According to DFT-LDA, the neutral palladium vacancy (VPd) in AuPd in R-3m (32-atom supercell, Pd-rich conditions) (remark: doubtful) has a formation enthalpy of 1.45 eV. At the DFT (PBE) level, Ag3KH2N2 in R3m shows an enthalpy of formation of 0.62 eV atom⁻¹. According to DFT (PBE), Al4Tl4P4SbAs3 in P3m1 has an enthalpy of formation of -0.08 eV atom⁻¹. At the SevenNet-l3i5 (machine-learned potential) level, BaSrHfTiO6 in F-43m shows an average volume per atom of 13.6 A^3/atom. At the DFT (PBEsol) level, the neutral tin vacancy (VSn) in SnGe3 in P-4m2 (32-atom supercell, Sn-rich conditions) (remark: doubtful: it includes the strain energy of another functional's geometry) shows a formation enthalpy of 2.42 eV. According to GFN1-xTB (tight binding), ZrSSe in P-6m2 (remark: doubtful: it relaxed to a cell whose proportions differ from the given one's by over 8%) has a density of states N(E) averaged over approximately EF ± 0.4 eV of 0.599 states/eV per atom. At the DFT (PBE) level, a titanium substitutional on tantalum (TiTa) in TaZrC2 in P4/mmm ((001)-oriented, in-plane biaxial strain of -1.6%, 1 of 8 sites doped) shows a substitution energy E_sub of -0.32 eV. According to r2SCAN meta-GGA, the (11-20) ZrHfCN surface in R3m (film thickness 9.7 Å) has a work function φ of 3.05 eV. When bulk ZnGeN2 (Pna21) is measured, the band gap is 3.4 eV (photoluminescence). At the DFT (PBEsol) level, the (100) surface of orthorhombic ZnGeN2 in Pna21 (8.2 Å film) shows a calculated VBM–CBM gap of 1.12 eV. At the DFT (PBEsol) level, a (100) slab of matlockite (PbFCl) (film thickness 6.1 Å) shows an average nearest-neighbor distance ⟨dNN⟩ of 2.581 Å, a slab thickness between the outermost nuclei of 4.340 Å and a shortest interatomic contact of 2.324 Å. At the DFT-LDA level, the (001) clinopyroxene MgGeO3 surface (film thickness 7.6 Å) (remark: doubtful: it includes the strain energy of another functional's geometry) shows a surface energy γ of 1.58 J/m^2. At the DFT-LDA level, the (100) AlIn2As3 surface in I-4m2 (film thickness 4.2 Å) shows an E_vac − E_VBM of 5.39 eV. At the DFT (PBEsol) level, a neutral C interstitial in EuGe2-type CaSi2 in P-3m1 (27-atom cell, Ca-rich) shows a formation enthalpy of 1.91 eV. At the DFT (PBEsol) level, Ag2NiSn in Pmn21 (remark: without LO-TO splitting) shows a highest-frequency Γ mode without LO–TO splitting of 192 1/cm. According to DFT (PBE), the (001) B1 InAs surface (film thickness 8.6 Å) has a density of states N(E) averaged over approximately EF ± 0.2 eV of 0.642 states/eV per atom. According to r²SCAN+D3(BJ), an antimony substitutional on selenium (SbSe) (site 2 of 3) in Mo2W2S5Se3 in P3m1 (16.7% Sb-doped) has a lattice constant a of 3.209 Å, a c-axis length of 25.59 Å, an average bond length at the dopant site (3 nearest neighbors) of 2.855 Å and a ΔV_atom/V_atom of 0.920 %.